| formula | symmetry | method | result |
|---|---|---|---|
| InIr2Mg | Fm-3m | r²SCAN | density ρ 13.81 g/cm³; mean distance to the closest neighbouring atom 2.734 Å; a 6.314 Å; average of the 8 shortest interatomic distances from the Ir site 2.734 Å |
| Zr2ZnAl3 | R-3m | r²SCAN | density ρ 5.269 g/cm³; mean distance to the closest neighbouring atom 2.771 Å; a 5.305 Å; lattice parameter c 12.75 Å; average of the 6 shortest interatomic distances from the Zn site 2.620 Å |
| HfTi2Au9 | P-3m1 | r²SCAN | density ρ 15.84 g/cm³; mean distance to the closest neighbouring atom 2.918 Å; a 5.879 Å; lattice parameter c 7.167 Å; average bond length from Ti to its 12 closest atoms 2.935 Å; average bond length from Hf to its 12 closest atoms 2.936 Å |
| CaMgO2 (calcium magnesium oxide) | P4/nmm | HSE | density ρ 3.152 g/cm³; mean distance to the closest neighbouring atom 2.032 Å; a 3.739 Å; lattice parameter c 7.263 Å; average of the 14 shortest interatomic distances from the Ca site 2.933 Å |
| CuPtTi | P-6m2 | r²SCAN | density ρ 11.77 g/cm³; mean distance to the closest neighbouring atom 2.555 Å; a 4.307 Å; lattice parameter c 2.692 Å; average of the 14 shortest interatomic distances from the Ti site 2.808 Å |
| PbGeO4 | Pnc2 | r²SCAN | density ρ 8.335 g/cm³; mean distance to the closest neighbouring atom 1.880 Å; a 5.058 Å; b 4.757 Å; lattice parameter c 5.694 Å; average of the 6 shortest interatomic distances from the Pb site 2.156 Å |
| half-Heusler SnAlLi | F-43m | GGA-PBEsol | density ρ 3.902 g/cm³; mean distance to the closest neighbouring atom 2.763 Å; a 6.381 Å; average of the 8 shortest interatomic distances from the Sn site 2.763 Å |
| ScBaSi | P4/nmm | r²SCAN | density ρ 3.992 g/cm³; mean distance to the closest neighbouring atom 2.996 Å; a 4.853 Å; lattice parameter c 7.432 Å; average of the 4 shortest interatomic distances from the Si site 2.763 Å |
| V2HfO | Cmmm | r²SCAN | density ρ 9.324 g/cm³; mean distance to the closest neighbouring atom 2.101 Å; a 4.456 Å; b 7.996 Å; lattice parameter c 2.963 Å; average of the 2 shortest interatomic distances from the V site 2.058 Å |
| ordered Na0.5K0.5Br | Fm-3m | r²SCAN | density ρ 3.230 g/cm³; mean distance to the closest neighbouring atom 3.334 Å; a 7.699 Å; average of the 8 shortest interatomic distances from the Na site 3.334 Å |
| NbAgAu3 | Cm | r²SCAN | density ρ 15.14 g/cm³; mean distance to the closest neighbouring atom 2.816 Å; a 8.963 Å; b 4.221 Å; lattice parameter c 6.336 Å; angle between the a and c axes of the conventional cell 133.6 ° |
| ordered LiCdP0.5As0.5 | R3m | r²SCAN | density ρ 4.832 g/cm³; mean distance to the closest neighbouring atom 2.657 Å; a 4.376 Å; lattice parameter c 21.43 Å; average of the 8 shortest interatomic distances from the As site 2.698 Å |